Task: estimate the r2SCAN+rVV10 result for C11H11F2NO3 (P2_1).
Answer: valence-band separation E_v1 − E_v2 0.00 eV

Task: estimate the r²SCAN result for MgP2 (Cmce).
Answer: valence-band separation E_v1 − E_v2 0.06 eV

Q: What does r2SCAN+rVV10 give for C14H14N2 (P-1)?
A: The valence-band separation E_v1 − E_v2 is 0.11 eV.

Task: estimate the r2SCAN+rVV10 result for InGa2As3 (Cc).
Answer: valence-band separation E_v1 − E_v2 0.00 eV

Q: What does r²SCAN give for Cs2LiGaF6 (P-3m1)?
A: The valence-band separation E_v1 − E_v2 is 0.00 eV.

Q: What does r2SCAN+rVV10 give for YSe3 (C2)?
A: The valence-band separation E_v1 − E_v2 is 0.29 eV.

Task: estimate the r2SCAN+rVV10 result for RbK2CdCl5 (Immm).
Answer: valence-band separation E_v1 − E_v2 0.11 eV

Task: estimate the r2SCAN+rVV10 result for SnGe2As4 (P-42m).
Answer: valence-band separation E_v1 − E_v2 0.15 eV